Relaxed structures from a DFT study of interstitial Na at the perfect screw dislocation in ZnTe (F-43m)

They can include metastable forms and reference structures, such as a clean host or a free molecule. Learned potentials proposed many of the starting structures, and made any amorphous part.

The defect in the dipole's cell (NaTe288Zn288, charge +2, net moment 1 μB), relaxed in r2SCAN:
577
Lattice="22.9788 -21.1906 2.1604 22.2197 21.1906 -2.162 0 0 17.2967" pbc="T T T"
Zn 32.451 11.061 -1.052
Te 14.899 10.071 -0.846
Te 29.931 10.231 -0.827
Zn 14.912 7.418 -0.742
Zn 17.394 10.964 -0.671
Zn 27.393 14.604 -0.674
Te 19.929 6.584 -0.56
Te 27.432 6.696 -0.622
Te 22.41 10.149 -0.595
Zn 24.899 11.061 -0.639
Te 17.389 13.618 -0.647
Te 24.897 13.707 -0.574
Zn 22.411 7.503 -0.539
Zn 19.882 14.523 -0.545
Zn 19.948 3.937 -0.383
Te 19.852 17.172 -0.388
Zn 22.337 18.09 -0.366
Te 22.235 20.732 -0.089
Zn 36.503 0.379 -0.004
Zn 25.037 0.489 -0.002
Te 15.207 -0.555 0.145
Zn 17.647 0.377 0.051
Zn 22.695 -3.101 0.339
Te 6.109 3.152 0.338
Te 27.735 -3.933 0.46
Zn 38.818 3.915 0.457
Zn 15.229 -3.169 0.552
Zn 30.222 -3.059 0.575
Te 36.319 2.984 0.641
Zn 8.561 4.09 0.642
Te 8.597 6.713 0.771
Te 32.831 -7.519 0.909
Zn 33.739 7.511 0.945
Zn 12.747 -6.662 0.951
Te 12.741 -4.035 0.961
Zn 11.13 7.469 1.144
Te 11.122 10.121 1.051
Te 33.721 10.151 1.064
Te 10.226 -7.486 1.235
Zn 35.369 -6.788 1.276
Zn 31.133 4.124 1.332
Te 31.202 6.733 1.28
Zn 13.65 10.908 1.305
Te 35.403 -4.147 1.385
Te 13.688 2.942 1.413
Zn 28.663 11.103 1.365
Zn 7.662 -3.083 1.541
Te 16.165 6.527 1.458
Zn 26.159 7.563 1.548
Te 18.652 10.095 1.505
Te 26.168 10.203 1.512
Te 28.668 13.745 1.457
Zn 16.145 14.47 1.518
Zn 16.171 3.864 1.638
Te 23.681 6.642 1.632
Zn 18.653 7.442 1.579
Zn 21.142 11.007 1.564
Te 21.138 13.657 1.612
Zn 23.628 14.568 1.606
Te 5.148 -3.937 1.665
Zn 37.874 -3.168 1.693
Te 28.698 3.175 1.699
Te 21.23 3.066 1.814
Zn 23.693 4.001 1.801
Te 23.599 17.216 1.77
Te 7.417 -0.416 1.968
Te 37.801 -0.531 2.093
Zn 40.266 0.402 2.148
Zn 2.477 0.476 2.073
Zn 28.697 0.566 2.134
Te 18.903 -0.507 2.238
Te 26.289 -0.422 2.196
Zn 13.815 0.311 2.206
Zn 21.348 0.433 2.173
Te 21.621 -18.123 2.444
Zn 24.099 -17.198 2.44
Zn 9.681 0.689 2.442
Te 23.97 -3.977 2.525
Zn 18.962 -3.147 2.533
Zn 4.847 4.039 2.512
Te 24.069 -14.556 2.624
Zn 26.441 -3.063 2.574
Te 40.099 3.03 2.565
Zn 19.056 -13.729 2.691
Zn 26.555 -13.645 2.695
Zn 21.53 -10.18 2.717
Te 21.519 -7.533 2.691
Zn 24.003 -6.627 2.685
Te 16.491 -4.06 2.706
Te 16.557 -14.63 2.81
Te 19.039 -11.085 2.785
Te 26.551 -10.997 2.756
Te 29.048 -7.455 2.828
Zn 16.506 -6.695 2.815
Te 31.571 -3.931 2.813
Te 9.869 3.248 2.834
Zn 29.045 -10.109 2.899
Zn 35.085 3.946 2.907
Zn 14.018 -10.195 3.004
Zn 31.557 -6.606 3.012
Te 35.009 6.587 3.048
Te 14.007 -7.56 3.077
Zn 11.5 -3.089 3.155
Zn 32.451 11.059 3.271
Te 36.64 -7.642 3.447
Zn 8.962 -6.573 3.446
Te 11.642 -0.5 3.434
Te 32.496 3.251 3.426
Te 12.397 6.566 3.361
Zn 34.081 -3.25 3.473
Zn 12.441 3.913 3.468
Zn 29.917 7.592 3.475
Te 14.906 10.052 3.499
Te 29.933 10.223 3.496
Te 8.97 -3.919 3.629
Zn 14.914 7.404 3.592
Zn 27.39 14.607 3.65
Te 27.434 6.692 3.702
Te 22.407 10.152 3.729
Zn 17.398 10.955 3.659
Zn 24.896 11.063 3.685
Te 17.396 13.606 3.688
Te 39.12 -4.07 3.835
Te 19.926 6.586 3.764
Zn 22.408 7.505 3.784
Te 24.893 13.709 3.751
Zn 19.885 14.519 3.785
Zn 3.868 -3.068 3.869
Zn 32.221 0.757 3.895
Te 17.477 3.004 3.863
Zn 19.945 3.939 3.941
Zn 27.422 4.062 3.859
Te 19.863 17.167 3.947
Zn 41.599 -3.143 3.961
Te 24.968 3.119 3.982
Zn 22.343 18.09 3.964
Te 34.257 -0.714 4.243
Te 3.726 -0.423 4.198
Zn 6.166 0.539 4.187
Te 22.247 20.733 4.247
Te 41.533 -0.501 4.258
Te 29.983 -0.413 4.326
Zn 36.646 0.402 4.331
Zn 43.992 0.438 4.272
Zn 25.048 0.488 4.328
Te 22.606 -0.459 4.364
Zn 17.645 0.379 4.376
Te 15.205 -0.554 4.47
Te 25.36 -18.081 4.577
Zn 20.365 -17.238 4.643
Te 20.229 -4.022 4.707
Zn 22.699 -3.1 4.661
Te 6.11 3.154 4.661
Te 20.322 -14.597 4.829
Zn 22.811 -13.686 4.798
Zn 20.255 -6.666 4.85
Te 27.739 -3.936 4.776
Zn 38.834 3.921 4.784
Te 27.817 -14.513 4.858
Te 22.796 -11.04 4.875
Zn 25.285 -10.137 4.908
Te 25.277 -7.486 4.862
Zn 15.228 -3.169 4.876
Zn 30.235 -3.084 4.874
Zn 15.305 -13.73 5.01
Zn 17.78 -10.21 4.963
Te 17.769 -7.569 4.965
Zn 27.767 -6.596 4.956
Te 36.337 2.99 4.974
Zn 8.561 4.093 4.966
Zn 30.303 -13.621 5.068
Te 15.277 -11.091 5.134
Te 30.309 -10.98 5.085
Te 8.598 6.716 5.095
Te 32.831 -7.518 5.22
Zn 32.828 -10.175 5.327
Zn 12.747 -6.663 5.275
Te 12.74 -4.035 5.286
Zn 33.739 7.508 5.264
Te 11.121 10.127 5.373
Te 33.721 10.148 5.387
Zn 11.131 7.474 5.467
Te 10.225 -7.488 5.559
Zn 35.372 -6.802 5.581
Te 35.408 -4.174 5.626
Te 31.208 6.713 5.597
Zn 13.645 10.921 5.635
Te 13.687 2.942 5.739
Zn 31.153 4.098 5.651
Zn 28.662 11.105 5.683
Te 16.166 6.525 5.794
Te 18.653 10.094 5.837
Te 26.168 10.203 5.833
Te 28.667 13.746 5.778
Zn 16.142 14.467 5.846
Zn 7.66 -3.081 5.866
Zn 18.654 7.44 5.907
Zn 26.158 7.562 5.868
Zn 21.143 11.007 5.893
Te 21.138 13.656 5.944
Zn 23.627 14.569 5.934
Te 5.145 -3.934 5.991
Zn 37.867 -3.193 5.998
Te 28.71 3.167 6.021
Zn 16.171 3.863 5.966
Te 23.68 6.642 5.954
Te 21.229 3.067 6.136
Zn 23.693 4.001 6.121
Te 23.597 17.216 6.103
Te 7.414 -0.414 6.295
Te 37.903 -0.553 6.408
Zn 2.486 0.478 6.403
Zn 28.736 0.556 6.448
Te 26.317 -0.421 6.521
Zn 13.813 0.312 6.53
Zn 21.349 0.433 6.495
Zn 40.342 0.405 6.463
Te 18.903 -0.507 6.561
Te 21.632 -18.12 6.769
Zn 24.107 -17.194 6.764
Te 23.976 -3.975 6.848
Zn 9.678 0.691 6.769
Zn 4.851 4.042 6.838
Te 24.073 -14.553 6.949
Zn 18.962 -3.146 6.855
Zn 26.45 -3.063 6.89
Te 40.112 3.028 6.889
Zn 19.062 -13.724 7.015
Zn 26.557 -13.644 7.019
Zn 21.533 -10.177 7.041
Te 21.521 -7.531 7.014
Zn 24.006 -6.625 7.007
Te 16.491 -4.06 7.029
Te 16.563 -14.626 7.135
Te 19.041 -11.082 7.109
Te 26.55 -10.998 7.079
Te 29.043 -7.46 7.148
Zn 16.506 -6.695 7.139
Te 31.558 -3.952 7.128
Zn 29.044 -10.113 7.22
Te 9.868 3.251 7.159
Zn 35.076 3.952 7.241
Zn 14.017 -10.197 7.328
Zn 31.552 -6.621 7.325
Te 14.007 -7.561 7.401
Te 35.008 6.591 7.372
Zn 11.499 -3.088 7.479
Zn 32.45 11.061 7.592
Zn 34.085 -3.291 7.7
Te 34.284 -0.66 7.701
Te 12.397 6.571 7.685
Te 36.631 -7.627 7.775
Zn 8.961 -6.572 7.768
Te 11.639 -0.499 7.758
Te 32.486 3.257 7.782
Zn 12.441 3.917 7.792
Zn 29.916 7.595 7.783
Te 14.899 10.07 7.832
Te 29.932 10.226 7.812
Zn 14.911 7.417 7.92
Te 8.969 -3.918 7.952
Te 27.434 6.692 8.02
Zn 17.396 10.96 7.987
Zn 24.899 11.062 8.009
Te 17.389 13.611 8.021
Zn 27.392 14.605 7.973
Te 19.928 6.585 8.09
Zn 22.41 7.504 8.108
Te 22.41 10.15 8.054
Te 24.896 13.708 8.076
Zn 19.88 14.52 8.114
Te 39.114 -4.075 8.156
Zn 3.866 -3.067 8.198
Zn 32.223 0.738 8.174
Te 17.478 3.002 8.188
Zn 27.421 4.061 8.171
Zn 41.594 -3.146 8.287
Te 24.968 3.118 8.301
Zn 19.946 3.938 8.264
Te 19.847 17.168 8.282
Zn 22.33 18.089 8.294
Te 3.725 -0.422 8.531
Zn 6.165 0.54 8.515
Te 41.541 -0.504 8.601
Zn 36.578 0.368 8.587
Zn 43.997 0.437 8.609
Zn 25.054 0.488 8.643
Te 22.235 20.731 8.588
Te 22.611 -0.459 8.685
Te 30.004 -0.422 8.681
Zn 17.644 0.377 8.698
Te 15.204 -0.554 8.793
Te 25.364 -18.078 8.903
Zn 20.374 -17.235 8.968
Te 20.23 -4.022 9.029
Zn 22.699 -3.1 8.981
Te 6.111 3.156 8.987
Zn 22.814 -13.684 9.123
Te 27.741 -3.938 9.098
Zn 38.82 3.906 9.103
Te 20.326 -14.594 9.154
Te 27.819 -14.51 9.183
Te 22.797 -11.039 9.2
Zn 25.286 -10.137 9.232
Te 25.277 -7.486 9.185
Zn 20.256 -6.666 9.173
Zn 15.228 -3.168 9.2
Zn 30.239 -3.091 9.195
Zn 15.306 -13.73 9.334
Zn 17.78 -10.21 9.288
Te 17.769 -7.569 9.289
Zn 27.767 -6.598 9.276
Te 36.321 2.965 9.292
Zn 8.562 4.097 9.292
Zn 30.306 -13.617 9.392
Te 30.311 -10.976 9.408
Te 8.6 6.72 9.42
Te 15.277 -11.091 9.458
Te 32.826 -7.509 9.541
Zn 32.83 -10.168 9.649
Zn 12.747 -6.662 9.598
Te 12.74 -4.034 9.609
Zn 33.735 7.519 9.585
Te 11.121 10.136 9.696
Te 33.72 10.157 9.709
Zn 11.133 7.48 9.791
Te 10.225 -7.486 9.881
Zn 35.352 -6.746 9.889
Te 35.378 -4.1 9.902
Te 31.198 6.747 9.917
Zn 31.132 4.142 9.964
Zn 13.633 10.965 9.958
Zn 28.665 11.101 10.006
Te 13.688 2.943 10.063
Te 16.167 6.527 10.115
Te 28.67 13.743 10.102
Zn 7.662 -3.081 10.19
Zn 18.656 7.441 10.231
Zn 26.161 7.561 10.189
Te 18.655 10.094 10.161
Te 26.17 10.201 10.156
Zn 21.145 11.005 10.217
Zn 16.128 14.486 10.171
Te 5.147 -3.935 10.315
Zn 37.86 -3.178 10.307
Te 28.701 3.181 10.345
Zn 16.172 3.864 10.29
Te 23.682 6.641 10.277
Te 21.139 13.655 10.267
Zn 23.629 14.566 10.257
Zn 23.693 4.001 10.441
Te 23.598 17.214 10.425
Te 21.23 3.065 10.459
Te 7.417 -0.414 10.62
Te 37.824 -0.544 10.706
Zn 2.477 0.476 10.736
Zn 28.715 0.574 10.75
Te 26.309 -0.42 10.847
Zn 21.347 0.432 10.813
Zn 40.283 0.397 10.775
Te 18.902 -0.509 10.883
Zn 13.814 0.312 10.854
Te 21.635 -18.12 11.096
Zn 24.109 -17.194 11.09
Zn 9.68 0.693 11.092
Te 23.97 -3.977 11.171
Zn 18.963 -3.147 11.179
Zn 26.44 -3.063 11.202
Te 40.099 3.024 11.21
Zn 4.849 4.041 11.163
Te 24.074 -14.552 11.274
Zn 19.056 -13.73 11.338
Zn 26.559 -13.643 11.344
Te 21.52 -7.533 11.339
Zn 24.005 -6.628 11.33
Te 19.039 -11.086 11.433
Te 26.552 -10.996 11.404
Zn 21.53 -10.18 11.365
Te 16.492 -4.06 11.353
Te 16.557 -14.637 11.457
Zn 29.046 -10.112 11.545
Te 29.042 -7.457 11.472
Zn 16.507 -6.694 11.462
Te 31.557 -3.944 11.457
Te 9.869 3.252 11.483
Zn 35.069 3.964 11.546
Zn 14.018 -10.193 11.651
Te 14.007 -7.558 11.725
Zn 31.551 -6.622 11.651
Te 35.003 6.601 11.691
Zn 11.5 -3.087 11.803
Te 34.216 -0.528 11.855
Zn 32.451 11.063 11.918
Zn 34.078 -3.176 11.954
Te 12.397 6.574 12.008
Te 36.603 -7.569 12.098
Zn 8.963 -6.573 12.092
Te 11.641 -0.498 12.083
Te 32.459 3.331 12.099
Zn 12.442 3.919 12.116
Zn 29.914 7.6 12.118
Te 14.898 10.078 12.139
Te 29.932 10.23 12.141
Zn 14.91 7.423 12.237
Te 8.971 -3.919 12.276
Te 27.432 6.696 12.347
Zn 17.395 10.966 12.307
Zn 24.901 11.059 12.333
Te 17.386 13.619 12.337
Zn 27.395 14.603 12.297
Zn 32.136 0.824 12.356
Te 19.931 6.583 12.413
Zn 22.412 7.502 12.432
Te 22.413 10.148 12.378
Te 24.899 13.705 12.399
Zn 19.879 14.522 12.433
Te 39.071 -4.054 12.49
Zn 3.867 -3.069 12.521
Te 17.479 3.001 12.511
Zn 27.411 4.067 12.498
Zn 41.562 -3.141 12.616
Te 24.961 3.12 12.625
Zn 19.948 3.936 12.588
Te 19.845 17.17 12.595
Zn 22.33 18.088 12.612
Zn 6.166 0.54 12.839
Te 41.475 -0.501 12.932
Te 3.727 -0.425 12.856
Zn 36.483 0.396 12.897
Zn 43.948 0.43 12.938
Te 22.226 20.73 12.9
Te 22.599 -0.461 13.005
Te 29.982 -0.419 13.022
Zn 17.646 0.376 13.022
Zn 25.037 0.49 12.965
Te 15.206 -0.554 13.117
Te 25.362 -18.08 13.23
Zn 20.364 -17.24 13.289
Zn 22.698 -3.101 13.308
Te 6.111 3.155 13.312
Zn 22.81 -13.688 13.447
Te 20.229 -4.023 13.354
Te 27.701 -3.951 13.429
Zn 38.814 3.913 13.422
Te 20.321 -14.599 13.477
Te 27.819 -14.51 13.508
Te 22.794 -11.043 13.524
Te 25.272 -7.491 13.512
Zn 20.255 -6.667 13.498
Zn 15.229 -3.168 13.524
Zn 30.175 -3.134 13.5
Zn 17.78 -10.21 13.611
Zn 25.283 -10.142 13.557
Te 17.769 -7.57 13.613
Zn 27.763 -6.615 13.605
Te 36.306 2.991 13.608
Zn 8.562 4.096 13.616
Zn 15.304 -13.728 13.654
Zn 30.306 -13.616 13.718
Te 30.312 -10.973 13.734
Te 8.6 6.72 13.744
Te 15.277 -11.089 13.78
Te 32.824 -7.505 13.865
Zn 12.747 -6.661 13.923
Te 12.741 -4.034 13.933
Zn 33.734 7.516 13.913
Zn 32.833 -10.17 13.976
Te 11.121 10.135 14.021
Te 33.72 10.155 14.035
Zn 11.133 7.479 14.115
Te 10.226 -7.485 14.206
Zn 35.325 -6.673 14.218
Te 35.295 -3.992 14.27
Zn 31.113 4.137 14.313
Te 31.196 6.745 14.254
Zn 13.636 10.965 14.265
Zn 28.664 11.103 14.334
Te 13.688 2.942 14.386
Te 16.168 6.527 14.431
Te 28.67 13.745 14.428
Zn 7.663 -3.083 14.513
Na 32.938 -1.409 14.483
Zn 26.16 7.562 14.518
Te 18.655 10.095 14.48
Te 26.17 10.202 14.483
Zn 21.145 11.006 14.538
Zn 16.128 14.496 14.488
Te 5.149 -3.938 14.637
Zn 37.814 -3.151 14.647
Zn 16.172 3.864 14.611
Te 23.682 6.641 14.603
Zn 18.656 7.441 14.552
Te 21.14 13.655 14.586
Zn 23.631 14.566 14.578
Te 28.685 3.18 14.67
Te 23.599 17.213 14.743
Te 21.23 3.065 14.785
Zn 23.692 4.001 14.77
Te 7.419 -0.415 14.942
Te 37.701 -0.518 15.043
Zn 21.346 0.432 15.141
Zn 40.195 0.399 15.11
Zn 2.47 0.474 15.054
Zn 28.684 0.579 15.107
Te 18.901 -0.509 15.208
Te 26.283 -0.422 15.163
Zn 13.816 0.311 15.178
Te 21.622 -18.124 15.419
Zn 24.1 -17.199 15.413
Zn 9.683 0.691 15.414
Te 23.967 -3.978 15.499
Zn 18.963 -3.148 15.504
Te 40.084 3.028 15.534
Zn 4.846 4.038 15.487
Te 24.069 -14.557 15.598
Zn 26.435 -3.059 15.557
Zn 19.055 -13.73 15.662
Zn 26.554 -13.647 15.668
Te 26.549 -11 15.729
Zn 21.53 -10.181 15.69
Te 21.519 -7.534 15.664
Zn 24.003 -6.628 15.659
Te 16.491 -4.061 15.677
Te 16.555 -14.632 15.779
Te 19.038 -11.086 15.757
Te 29.038 -7.461 15.805
Zn 16.506 -6.695 15.786
Te 31.542 -3.966 15.813
Te 9.87 3.25 15.806
Zn 29.043 -10.117 15.873
Zn 35.076 3.962 15.881
Zn 14.018 -10.195 15.976
Te 14.007 -7.559 16.049
Zn 31.556 -6.666 15.989
Te 35.006 6.598 16.018
Zn 11.501 -3.088 16.128
Te 12.397 6.571 16.331
Te 36.606 -7.568 16.394
Zn 8.963 -6.573 16.418
Te 11.643 -0.499 16.407
Te 32.48 3.292 16.412
Zn 12.442 3.917 16.439
Zn 34.103 -3.305 16.549
Zn 29.913 7.602 16.45
Te 8.971 -3.919 16.601
Te 39.079 -4.042 16.797
Zn 3.868 -3.071 16.842
Te 17.479 3.002 16.834
Zn 27.412 4.066 16.834
Zn 41.571 -3.135 16.929
Zn 32.172 0.827 16.961
Te 24.962 3.119 16.954
Te 41.471 -0.495 17.231
Te 3.727 -0.426 17.172
Zn 43.946 0.433 17.247
Zn 6.167 0.537 17.159
Te 34.123 -0.728 17.309
Te 22.597 -0.461 17.334
Te 29.944 -0.397 17.304
Te 25.358 -18.082 17.552
Zn 20.355 -17.244 17.612
Te 20.226 -4.023 17.68
Te 20.317 -14.601 17.801
Te 27.816 -14.514 17.832
Zn 22.807 -13.689 17.771
Te 22.795 -11.042 17.848
Te 25.277 -7.486 17.836
Zn 20.254 -6.667 17.823
Zn 17.779 -10.21 17.936
Zn 25.284 -10.138 17.882
Te 17.768 -7.57 17.938
Zn 27.766 -6.595 17.938
Zn 15.305 -13.729 17.98
Zn 30.303 -13.622 18.042
Te 15.277 -11.09 18.105
Te 30.309 -10.98 18.06
Zn 32.829 -10.18 18.305
